Relaxed structures from a DFT study of Bi on Ge's site next to Sn on Ge's site in Ge (Fd-3m); at the measured lattice

They can include metastable forms, forms that only their symmetry keeps from distorting, and reference structures, such as a clean host or a free molecule. Many lattices were held, and may come from another functional. Learned potentials proposed many of the starting structures, and made any amorphous part.

A supercell with the defect (1 Bi, 214 Ge and 1 Sn atoms, charge +1), relaxed in r2SCAN:
216
Lattice="-16.9712 0.0001 0 -0.0001 16.9732 0 0 0 -16.9735" pbc="T T T"
Ge -16.261 0.713 -16.262
Ge -10.602 0.715 -16.26
Ge -4.957 0.714 -16.262
Ge -13.433 3.533 -16.263
Ge -7.79 3.529 -16.259
Ge -2.127 3.529 -16.26
Ge -16.267 6.347 -16.268
Ge -4.979 6.336 -16.257
Ge -10.606 6.361 -16.263
Ge -13.419 9.195 -16.268
Ge -7.787 9.189 -16.261
Ge -10.602 12.026 -16.261
Ge -13.41 14.876 -16.26
Ge -7.786 14.857 -16.262
Ge -4.994 12.022 -16.239
Ge -2.123 14.894 -16.238
Ge -2.268 9.033 -16.105
Ge -16.108 12.163 -16.113
Ge -12.02 2.124 -14.849
Ge -6.369 2.124 -14.847
Ge -0.706 2.123 -14.847
Ge -14.845 4.947 -14.847
Ge -9.195 4.95 -14.848
Ge -3.54 4.94 -14.846
Ge -0.695 7.722 -14.794
Ge -12.016 7.776 -14.848
Ge -6.374 7.776 -14.848
Ge -14.793 10.597 -14.796
Ge -9.194 10.609 -14.847
Ge -3.579 10.625 -14.805
Ge -12.011 13.442 -14.848
Ge -6.389 13.442 -14.829
Ge -0.723 13.48 -14.807
Ge -14.846 16.275 -14.85
Ge -9.194 16.272 -14.848
Ge -3.54 16.292 -14.828
Ge -13.432 0.711 -13.433
Ge -7.781 0.707 -13.433
Ge -2.123 0.721 -13.421
Ge -16.263 3.533 -13.433
Ge -10.609 3.535 -13.434
Ge -4.958 3.531 -13.429
Ge -2.131 6.328 -13.401
Ge -13.435 6.363 -13.435
Ge -7.785 6.359 -13.431
Ge -16.267 9.195 -13.42
Ge -10.606 9.191 -13.433
Ge -4.979 9.184 -13.408
Ge -13.401 12.029 -13.401
Ge -7.793 12.023 -13.422
Ge -2.121 12.021 -13.417
Ge -16.259 14.877 -13.41
Ge -10.605 14.857 -13.431
Ge -4.956 14.855 -13.432
Ge -14.845 2.124 -12.022
Ge -9.193 2.123 -12.022
Ge -3.541 2.127 -12.013
Ge -6.368 4.949 -12.021
Ge -0.705 4.932 -12.004
Ge -12.02 4.95 -12.022
Ge -14.845 7.775 -12.019
Ge -9.195 7.776 -12.022
Ge -3.54 7.773 -12.013
Ge -12.002 10.606 -12.005
Ge -6.381 10.61 -12.007
Ge -0.706 10.608 -12.006
Ge -14.844 13.442 -12.014
Ge -9.198 13.443 -12.014
Ge -3.542 13.444 -12.016
Ge -12.019 16.271 -12.022
Ge -6.367 16.27 -12.02
Ge -0.708 16.282 -12.008
Ge -16.26 0.716 -10.602
Ge -10.607 0.708 -10.607
Ge -4.955 0.706 -10.605
Ge -13.434 3.535 -10.608
Ge -7.782 3.533 -10.606
Ge -2.126 3.528 -10.6
Ge -16.263 6.361 -10.606
Ge -10.609 6.361 -10.608
Ge -4.958 6.357 -10.604
Ge -13.433 9.191 -10.606
Ge -7.79 9.187 -10.601
Ge -2.127 9.188 -10.601
Ge -16.26 12.026 -10.602
Ge -10.601 12.025 -10.602
Ge -4.956 12.022 -10.604
Ge -13.431 14.857 -10.605
Ge -7.78 14.854 -10.606
Ge -2.123 14.855 -10.605
Ge -12.019 2.124 -9.196
Ge -6.366 2.122 -9.194
Ge -0.704 2.128 -9.2
Ge -9.193 4.95 -9.195
Ge -3.541 4.941 -9.2
Ge -14.845 4.95 -9.196
Ge -12.02 7.777 -9.196
Ge -6.369 7.775 -9.196
Ge -0.706 7.775 -9.196
Ge -14.844 10.609 -9.196
Ge -9.199 10.608 -9.201
Ge -3.54 10.607 -9.196
Ge -12.01 13.444 -9.201
Ge -6.366 13.441 -9.195
Ge -0.705 13.443 -9.196
Ge -14.844 16.273 -9.198
Ge -9.191 16.27 -9.194
Ge -3.538 16.27 -9.195
Ge -13.433 0.708 -7.781
Ge -7.779 0.707 -7.779
Ge -2.125 0.723 -7.796
Ge -16.26 3.53 -7.788
Ge -10.607 3.534 -7.78
Ge -4.955 3.533 -7.779
Ge -2.123 6.349 -7.793
Ge -13.432 6.36 -7.783
Ge -7.781 6.36 -7.78
Ge -16.261 9.19 -7.786
Ge -10.602 9.188 -7.788
Ge -4.958 9.189 -7.786
Ge -13.42 12.024 -7.795
Ge -7.796 12.025 -7.796
Ge -2.126 12.025 -7.789
Ge -16.261 14.858 -7.787
Ge -10.605 14.855 -7.78
Ge -4.953 14.853 -7.779
Ge -14.843 2.125 -6.372
Ge -9.191 2.122 -6.369
Ge -3.538 2.122 -6.369
Ge -6.367 4.947 -6.369
Ge -0.708 4.936 -6.381
Ge -12.019 4.95 -6.37
Ge -14.846 7.777 -6.374
Ge -9.194 7.775 -6.371
Ge -3.54 7.756 -6.391
Ge -12.005 10.611 -6.382
Ge -6.397 10.605 -6.399
Ge -0.708 10.61 -6.382
Ge -14.823 13.445 -6.393
Ge -9.191 13.442 -6.369
Ge -3.534 13.437 -6.371
Ge -12.015 16.272 -6.371
Ge -6.364 16.268 -6.367
Ge -0.702 16.3 -6.399
Ge -16.261 0.715 -4.957
Ge -10.605 0.708 -4.954
Ge -4.953 0.707 -4.952
Ge -13.43 3.533 -4.956
Ge -7.78 3.533 -4.953
Ge -2.123 3.532 -4.955
Ge -16.258 6.338 -4.976
Ge -10.604 6.358 -4.956
Ge -4.955 6.359 -4.954
Ge -13.41 9.187 -4.976
Ge -7.786 9.189 -4.956
Ge -2.123 9.165 -4.994
Ge -16.235 12.024 -4.997
Ge -10.603 12.023 -4.956
Ge -4.998 12.02 -4.998
Ge -13.429 14.857 -4.956
Ge -7.779 14.853 -4.952
Ge -2.12 14.898 -4.997
Ge -3.65 10.507 -3.652
Ge -0.598 13.555 -3.654
Ge -0.723 7.735 -3.579
Ge -14.804 10.63 -3.579
Ge -12.01 2.129 -3.543
Ge -6.366 2.122 -3.54
Ge -0.705 2.124 -3.542
Ge -14.844 4.942 -3.541
Ge -9.197 4.942 -3.542
Ge -3.542 4.944 -3.543
Ge -12.011 7.775 -3.541
Ge -6.388 7.757 -3.541
Ge -9.193 10.608 -3.542
Ge -12.012 13.446 -3.545
Ge -6.369 13.437 -3.536
Ge -14.823 16.294 -3.544
Ge -9.191 16.27 -3.541
Ge -3.534 16.272 -3.536
Ge -16.108 9.041 -2.262
Sn -2.257 12.164 -2.263
Ge -13.42 0.722 -2.123
Ge -7.796 0.724 -2.124
Ge -2.126 0.716 -2.124
Ge -16.26 3.53 -2.125
Ge -10.601 3.529 -2.124
Ge -4.956 3.532 -2.121
Ge -13.401 6.329 -2.129
Ge -7.793 6.35 -2.122
Ge -2.12 6.345 -2.12
Ge -10.602 9.188 -2.125
Ge -4.994 9.167 -2.121
Ge -13.415 12.023 -2.122
Ge -7.789 12.025 -2.124
Ge -16.235 14.898 -2.123
Ge -10.604 14.857 -2.122
Ge -4.999 14.899 -2.119
Ge -14.844 2.124 -0.708
Ge -9.199 2.129 -0.706
Ge -3.54 2.124 -0.706
Ge -12.002 4.933 -0.704
Ge -6.38 4.935 -0.709
Ge -0.706 4.934 -0.707
Ge -14.793 7.723 -0.696
Ge -3.579 7.733 -0.724
Ge -9.194 7.775 -0.707
Ge -12.004 10.609 -0.708
Ge -6.382 10.61 -0.709
Ge -9.194 13.443 -0.707
Ge -14.804 13.48 -0.729
Ge -12.006 16.283 -0.71
Ge -6.397 16.3 -0.704
Ge -0.708 16.283 -0.709
Bi -0.642 10.535 -0.634
Ge -3.651 13.553 -0.606
